Simulation summary

formula  symmetry  method  remark  mixing energy relative to ScAlO3 and ScGaO3 in the R32 structure [meV atom⁻¹]
ordered ScAl0.5Ga0.5O3  No. 146  DFT-PBE  doubtful: it includes the strain energy of another functional's geometry  -2.708